First-principles data

gas-phase dissociative ionization e⁻ + Hdmae → CH2NMe2 + CH2OH⁺ + 2 e⁻, parent molecule: 2-dimethylaminoethanol
functional: ωB97M-V//ωB97X-D3(BJ)
0 K thermochemical threshold energy: 10.81 eV

adsorbed GaCl3 on bare Rh(111), coverage 1.01 per nm², reacted: split into GaCl (on Rh) and 2 × Cl (on Rh), 2 Ga-Cl bonds opened
functional: r²SCAN+rVV10
remark: this method missed its lab check; counts from the monomer, though the vapour can be largely dimers; other products may be lower
reactive adsorption energy relative to the gas-phase molecule (negative = exothermic): -3.75 eV

Ni(CH2CHCH2)Cp adsorbed on Ni(111)
functional: r²SCAN+rVV10//rev-vdW-DF2
remark: the same calculation in rev-vdW-DF2 missed its lab check on binding energies
harmonic ΔG_ads at 200 °C, 10 Pa: 0.05 eV
harmonic ΔG_ads at 300 °C, 10 Pa: 0.31 eV
harmonic ΔG_ads at 400 °C, 10 Pa: 0.57 eV

HfIr3 in Pm-3m
functional: r2SCAN
remark: not checked against measurements
open Fermi surface sheets as a percentage of total Fermi surface area: 39 %
S_h,closed/S_FS (area ratio, closed hole pockets to total Fermi surface): 46 %
fraction of the total Fermi surface area in closed electron pockets: 14 %